Task: estimate the PBE result for InGa3N4 [P3m1] (-2.4% uniaxial strain along [0001]).
Answer: cell volume per atom 12.6 Å³ per atom

Q: What does PBE give for cubic SrRuO3?
A: The density of states N(E) averaged over approximately EF ± 0.2 eV is 0.475 states/eV per atom, the spin polarization ratio near the Fermi energy is -0.66 % and the largest on-site spin moment is 1.253 μ_B.
When SrRuO3 (perovskite, Pnma) is measured, the ordered moment is 1.4 μB (for Ru, neutron diffraction).

Q: What does PBE give for K4CrPtF12 [R-3m, No. 166] (+1% biaxial strain in the (0001) plane)?
A: The magnetic moment is 0.11 Bohr magnetons per atom.

Task: estimate the PBEsol result for monoclinic ZrO2 [P21/c] (-1.5% uniaxial strain along [010]) (remark: doubtful).
Answer: average electron effective mass 1.88 mₑ

Q: What does rev-vdW-DF2 give for ZnGe2O3 [P4/nmm]?
A: The density of states N(E) averaged over approximately EF ± 0.4 eV is 0.108 states/eV per atom.

Q: What does r2SCAN give for monoclinic SrBiO3?
A: The average electron effective mass is 0.37 mₑ.

Task: estimate the AM05 result for Sn2HfZrO6 [P4/mmm, No. 123] (remark: doubtful).
Answer: hole effective mass (harmonic mean over directions) 0.391 mₑ

Q: What does MACE-MPA-0+D3(BJ) (machine-learned potential) give for MgZn4O5 [R3m, No. 160] (remark: without LO-TO splitting)?
A: The highest Γ-point phonon frequency is 566 cm-1.

Task: estimate the PBE result for bcc Fe [Im-3m, No. 229].
Answer: mass per unit volume 8.091 g/cm^3, mean NN distance 2.460 Å, lattice parameter a 2.841 Å and average distance from the Fe site to its 8 nearest neighbors 2.460 Å
In the lab, it shows a density of 7.87 g/cm³ (α) and a = 2.86 Å (bcc, 298 K).

Q: What does PBE give for Sr2OI2 [Ibam, No. 72] (+1% biaxial strain in the (100) plane, other dimensions held)?
A: The mean NN distance is 2.818 Å, the minimum first-shell distance around Sr is 2.405 Å and the distance from strontium to the furthest atom in its first coordination sphere is 2.405 Å.

Task: estimate the PBE result for Ta2CuAl [Pmmm, No. 47].
Answer: density of states N(E) averaged over approximately EF ± 0.2 eV 0.526 states/eV per atom

Q: What does PBE give for InAlAsN [Pmm2]?
A: The mean Fermi speed is 7.385 10⁵ m/s.

Q: What does GFN1-xTB (tight binding) give for WMoS3Se [P3m1, No. 156] (-3.6% uniaxial strain along [0001])?
A: The calculated bandgap energy is 0.98 eV.

Task: estimate the PET-OMat-S (machine-learned potential) result for WS3 [P4/nmm, No. 129].
Answer: relative energy vs. the P6/mmm polymorph -31.96 meV per atom

Q: What does LDA give for an ultrathin sheet of MnPTe3 (-1.5% biaxial strain in its plane)?
A: The mean NN distance is 2.468 Å, the height difference Δz between the highest and lowest atoms is 3.138 Å, the minimum first-shell distance around Mn is 2.555 Å and the distance from manganese to the furthest atom in its first coordination sphere is 2.555 Å.

Q: What does PET-MAD-S 1.6 (machine-learned potential) give for ZnGeN2 [R3m]?
A: The incompressibility is 160 GPa.

Q: What does SevenNet-l3i5 (machine-learned potential) give for WCrAl10 [P312, No. 149]?
A: The incompressibility is 117 GPa.

Task: estimate the r2SCAN result for cryolite-type Na3InF6.
Answer: cell volume per atom 13.2 Å³ per atom

Task: estimate the PBEsol result for Sr2HfRuO6 [C2/m, No. 12] (+1.5% biaxial strain in the (001) plane).
Answer: cell volume per atom 12.9 Å³ per atom

Q: What does r2SCAN give for CsSnI2Br [P4/mmm, No. 123] (Pmmm order) (remark: doubtful: it includes the strain energy of another functional's geometry)?
A: The energy relative to the ordered P4/mmm structure is -0.046 meV per atom.

Task: estimate the r2SCAN result for SnGe3SSe3 [R3m, No. 160].
Answer: average electron effective mass 0.43 mₑ

Task: estimate the rev-vdW-DF2 result for ZrTi3NbN5 [I4mm, No. 107] (-1.2% biaxial strain in the (001) plane).
Answer: density of states N(E) averaged over approximately EF ± 0.2 eV 0.367 states/eV per atom and ⟨σ∥⟩ (tension positive) -8.605 GPa

Task: estimate the HSE06@PBE result for PbIn2O4 [Ama2].
Answer: calculated bandgap energy 3.62 eV

Task: estimate the MACE-MPA-0 (machine-learned potential) result for YCo3AlSi [P63/mmc].
Answer: elastic tensor component C44 82.40 GPa

Q: What does GLLB-SC give for Mg2PBr [P-6m2, No. 187]?
A: The hole effective mass (harmonic mean over directions) is 0.775 mₑ.

Q: What does PBE give for TaTiRu2 [P4/mmm, No. 123]?
A: The mean Fermi speed is 3.334 10⁵ m/s.

Task: estimate the PBE result for PdPtGeSi [Pm, No. 6] (at 2.5 GPa).
Answer: distance from platinum to the furthest atom in its first coordination sphere 3.106 Å and ΔV/V0 -1.670 %

Task: estimate the r2SCAN result for an ultrathin sheet of AsSbSTe2 (remark: doubtful).
Answer: E_vac − E_CBM 4.80 eV

Q: What does MACE-MPA-0 (machine-learned potential) give for MgZnAl4O8 [F-43m, No. 216]?
A: The Voigt–Reuss–Hill shear modulus is 98.85 GPa, the VRH-averaged elastic modulus E is 253.1 GPa, the elastic tensor component C11 is 275.6 GPa, the elastic tensor component C12 is 150.1 GPa, the elastic tensor component C44 is 134.1 GPa and the νH is 0.280.

Task: estimate the PET-OMat-S (machine-learned potential) result for PbHfO2S [P4/mmm, No. 123] (remark: without LO-TO splitting).
Answer: highest Γ-point phonon frequency 465 cm-1

Q: What does LDA give for lacunar spinel Mo4GaSe8 (+1.6% biaxial strain in the (001) plane, other dimensions held) (remark: doubtful)?
A: The density of states N(E) averaged over approximately EF ± 0.4 eV is 0.390 states/eV per atom.

Task: estimate the PBEsol result for Mn2RuCoGe2 [P-6m2, No. 187].
Answer: density of states N(E) averaged over approximately EF ± 0.2 eV 0.699 states/eV per atom, spin polarization ratio near the Fermi energy 3.10 % and largest on-site spin moment 2.477 μ_B